First-principles data

a-SiCN:H (39 at.% H, Si₃₆N₂₂C₂₈H₅₄), reaction Si-C + HCl → Si-Cl + H-C of one molecule with one Si-C bond, at one 1.85 Å bond picked as typical, with the attacked Si bonded to 1 H, 1 N and 2 C, and the leaving C to 1 H and 3 Si at angles of 106°, 110° and 116° to the bond by transition-state theory on r2SCAN+rVV10 (remark: not checked against measurements; the glass is a bond-switching model; the highest of 2 saddles; rough, as the saddle's unstable mode wasn't resolved; no tunnelling or back reaction) -> log10 prefactor (s⁻¹, incl. ZPE term, 25 °C) 12.0, decadic logarithm of the rate coefficient in s⁻¹ for a molecule in the site neighbouring the bond at 400 °C -5.0, base-10 logarithm of the per-bond reaction rate in s⁻¹ under equilibrium with the gas phase (p = 1 bar, T = 400 °C) -10.6, log10 prefactor (s⁻¹, incl. ZPE term, 400 °C) 12.0, decadic logarithm of the rate coefficient in s⁻¹ for a molecule in the site neighbouring the bond at 900 °C 2.2, base-10 logarithm of the per-bond reaction rate in s⁻¹ under equilibrium with the gas phase (p = 1 bar, T = 900 °C) -3.7
OSG (SiCOH) with two methyl groups per three Si atoms (modeled as Si₂₇C₁₈O₄₅H₅₄), reaction Si-CH3 + H2O → Si-OH + CH4 of one molecule with one Si-CH3 bond, at one 1.84 Å bond picked as typical, with the attacked Si bonded to 3 O and 1 C, and the leaving C to 3 H and 1 Si at angles of 109°, 110° and 113° to the bond by transition-state theory on r2SCAN+rVV10 (remark: not checked against measurements; the glass is a bond-switching model; no tunnelling or back reaction) -> log10 prefactor (s⁻¹, incl. ZPE term, 900 °C) 11.7
low-k organosilicate glass (SiCOH) with a 1:3 CH3:Si ratio (Si₃₀C₁₀O₅₅H₃₀ supercell), reaction Si-CH3 + H2O → Si-OH + CH4 of one molecule with one Si-CH3 bond, at one 1.83 Å bond picked as typical, with the attacked Si bonded to 3 O and 1 C, and the leaving C to 3 H and 1 Si at angles of 110°, 111° and 111° to the bond by transition-state theory on r2SCAN+rVV10 (remark: not checked against measurements; the glass is a bond-switching model; no tunnelling or back reaction) -> log10 prefactor (s⁻¹, incl. ZPE term, 25 °C) 12.9, decadic logarithm of the rate coefficient in s⁻¹ for a molecule in the site neighbouring the bond at 400 °C -4.3, base-10 logarithm of the per-bond reaction rate in s⁻¹ under equilibrium with the gas phase (p = 1 bar, T = 400 °C) -7.3, log10 prefactor (s⁻¹, incl. ZPE term, 400 °C) 11.8, decadic logarithm of the rate coefficient in s⁻¹ for a molecule in the site neighbouring the bond at 900 °C 2.2, base-10 logarithm of the per-bond reaction rate in s⁻¹ under equilibrium with the gas phase (p = 1 bar, T = 900 °C) -1.9
amorphous SiO2 of ordinary density, built by bond switching, reaction Si-O + HF → Si-F + H-O of one molecule with one Si-O bond, at one 1.64 Å bond picked for a low transition state, with the attacked Si bonded to 4 O, and the leaving O to 2 Si at an angle of 129° to the bond by transition-state theory on r2SCAN+rVV10 (remark: not checked against measurements; the glass is a bond-switching model; the highest of 2 saddles; no tunnelling or back reaction) -> log10 prefactor (s⁻¹, incl. ZPE term, 900 °C) 12.2
non-crystalline SiC hydrogenated to 42 at.% H (cell formula Si₄₀C₄₄H₆₀), reaction Si-Si + H2O → Si-OH + H-Si of one molecule with one Si-Si bond, at one 2.49 Å bond picked for a low product, with the attacked Si bonded to 1 H, 2 C and 1 Si, and the leaving Si to 3 C and 1 Si at angles of 98°, 107° and 135° to the bond by transition-state theory on r2SCAN+rVV10 (remark: not checked against measurements; the glass is a bond-switching model; no tunnelling or back reaction) -> log10 prefactor (s⁻¹, incl. ZPE term, 25 °C) 11.9, decadic logarithm of the rate coefficient in s⁻¹ for a molecule in the site neighbouring the bond at 400 °C -2.4, base-10 logarithm of the per-bond reaction rate in s⁻¹ under equilibrium with the gas phase (p = 1 bar, T = 400 °C) -7.9, log10 prefactor (s⁻¹, incl. ZPE term, 400 °C) 11.9, decadic logarithm of the rate coefficient in s⁻¹ for a molecule in the site neighbouring the bond at 900 °C 3.7, base-10 logarithm of the per-bond reaction rate in s⁻¹ under equilibrium with the gas phase (p = 1 bar, T = 900 °C) -2.2
Si₃₂P₄O₇₄ model of phosphosilicate glass with one phosphorus atom per eight silicon atoms, reaction Si-O + HF → Si-F + H-O of one molecule with one Si-O bond, at one 1.63 Å bond picked for a low product, with the attacked Si bonded to 4 O, and the leaving O to 2 Si at an angle of 156° to the bond by transition-state theory on r2SCAN+rVV10 (remark: not checked against measurements; the glass is a bond-switching model; no tunnelling or back reaction) -> log10 prefactor (s⁻¹, incl. ZPE term, 25 °C) 13.8, decadic logarithm of the rate coefficient in s⁻¹ for a molecule in the site neighbouring the bond at 400 °C 5.0, base-10 logarithm of the per-bond reaction rate in s⁻¹ under equilibrium with the gas phase (p = 1 bar, T = 400 °C) -2.4, log10 prefactor (s⁻¹, incl. ZPE term, 400 °C) 13.1, decadic logarithm of the rate coefficient in s⁻¹ for a molecule in the site neighbouring the bond at 900 °C 8.2, base-10 logarithm of the per-bond reaction rate in s⁻¹ under equilibrium with the gas phase (p = 1 bar, T = 900 °C) 0.9
fluorosilicate glass (SiOF) with 7% F (modelled as Si36F8O68), reaction Si-F + HF → Si-F + HF of one molecule with one Si-F bond, at one 1.58 Å bond picked for a low transition state, with the attacked Si bonded to F at 1.58, O at 1.60, O at 1.61 and O at 1.61 Å, and the leaving F to Si at 1.58 Å, the 1st of 2 such by transition-state theory on r2SCAN+rVV10 (remark: not checked against measurements; the glass is a bond-switching model; no tunnelling or back reaction) -> log10 prefactor (s⁻¹, incl. ZPE term, 25 °C) 13.4, decadic logarithm of the rate coefficient in s⁻¹ for a molecule in the site neighbouring the bond at 400 °C 1.9, base-10 logarithm of the per-bond reaction rate in s⁻¹ under equilibrium with the gas phase (p = 1 bar, T = 400 °C) -1.6, log10 prefactor (s⁻¹, incl. ZPE term, 400 °C) 12.6, decadic logarithm of the rate coefficient in s⁻¹ for a molecule in the site neighbouring the bond at 900 °C 6.2, base-10 logarithm of the per-bond reaction rate in s⁻¹ under equilibrium with the gas phase (p = 1 bar, T = 900 °C) 1.5